DFT results

When a Ga atom (bonded to 4 O; 3.70 Å from the defect) at an O vacancy holding one H (charge -1; as H on metal; the missing O was bonded to 3 Ga; nearest metals Ga at 1.5 Å, Ga at 1.7 Å, Ga at 2.1 Å, Zn at 3.6 Å and Ga at 3.6 Å) in a-Ga-Zn-O (cation ratio Ga:Zn = 2:1) is calculated with r²SCAN (remark: such values missed their lab check; a learned potential made the glass; metals trap two of the electrons), the C_Q(⁷¹Ga) is -22.7 MHz and the EFG asymmetry parameter η is 0.51.
We ran LAK on r2SCAN geometries on a Ga atom (with a share of the trapped electrons; neighbours O at 1.85, 1.89 and 1.91 Å; nearest metal Ga at 2.39 Å; 1.63 Å from the defect) at an O vacancy holding one H (charge -1; as H on metal; the missing O was bonded to 1 In and 2 Ga; nearest metals Ga at 1.4 Å, Ga at 1.6 Å, In at 2.4 Å, Ga at 2.9 Å and Ga at 3.4 Å) in a-In-Ga-O (cation ratio In:Ga = 1:5) (remark: such values missed their lab check; a learned potential made the glass; metals trap two of the electrons, and in HSE06 such forms are almost never as stable as charge +1) and found that its C_Q(⁷¹Ga) is -20.4 MHz and its EFG asymmetry parameter η is 0.82.
When a Ga atom (bonded to 5 O at 1.91 to 2.00 Å) in amorphous In-Ga-Zn-O (In:Ga:Zn = 1:2:1) (quenched sample no. 8, free of defects) is calculated with r2SCAN with semicore states (remark: such values missed their lab check; a learned potential made the glass), the C_Q(⁷¹Ga) is 24.5 MHz.
We ran r²SCAN on a Ga atom (bonded to 4 O; 2.76 Å from the defect) at interstitial H (charge +1; as a hydroxyl; nearest metals Zn at 2.4 Å, Zn at 2.4 Å, In at 2.5 Å, In at 2.6 Å and Ga at 2.7 Å) in amorphous In-Ga-Zn-O (In:Ga:Zn = 2:1:2) (remark: such values missed their lab check; a learned potential made the glass; the sign means little, as η is near 1) and found that its C_Q(⁷¹Ga) is -14.8 MHz and its EFG asymmetry parameter η is 0.94.
When a Ga atom (bonded to 4 O; 3.96 Å from the defect) at an O vacancy holding two H (charge 0; as two H on metals; the missing O was bonded to 3 Ga; nearest metals Ga at 1.8 Å, Ga at 1.9 Å, Ga at 2.0 Å, Ga at 2.8 Å and Ga at 3.2 Å) in non-crystalline Ga$_{2}$O$_{3}$ is calculated with r²SCAN (remark: such values missed their lab check; a learned potential made the glass; the sign means little, as η is near 1), the C_Q(⁷¹Ga) is -8.5 MHz and the EFG asymmetry parameter η is 0.98.
When a Ga atom (bonded to 4 O; 3.61 Å from the defect) at interstitial H (charge -1; as H on metal; nearest metals Ga at 1.7 Å, Zn at 1.7 Å, Zn at 2.7 Å, Ga at 3.3 Å and Ga at 3.3 Å) in non-crystalline InGaZnO$_{4}$ is calculated with LAK on r2SCAN geometries (remark: such values missed their lab check; a learned potential made the glass; usually not the lowest form at this charge; includes a lasting rearrangement of the glass), the C_Q(⁷¹Ga) is 24.9 MHz.
We ran LAK on r2SCAN geometries on a Ga atom (bonded to 5 O at 1.88 to 2.11 Å) in amorphous In-Ga-Zn-O (In:Ga:Zn = 1:4:1) (quenched sample no. 7, free of defects) (remark: such values missed their lab check; a learned potential made the glass) and found that its C_Q(⁷¹Ga) is -7.7 MHz.
We ran LAK on r2SCAN geometries on a Ga atom (with a share of the trapped electrons; neighbours O at 1.86, 1.89 and 1.91 Å; nearest metal Ga at 2.40 Å; 1.43 Å from the defect) at an O vacancy with one H 2.2 Å away (charge -1; as H on metal; the missing O was bonded to 2 Ga and 1 Zn; the metals nearest to the vacant site are Ga at 1.4 Å, Ga at 1.6 Å, Zn at 2.4 Å, Ga at 2.7 Å and Zn at 3.1 Å) in a-Ga-Zn-O (cation ratio Ga:Zn = 5:1) (remark: such values missed their lab check; a learned potential made the glass; metals trap two of the electrons; the sign means little, as η is near 1) and found that its C_Q(⁷¹Ga) is -16.5 MHz and its EFG asymmetry parameter η is 0.89.